When LiPt2 (Fd-3m, no. 227) is calculated with HSE06, the formation energy is -0.48 eV/atom.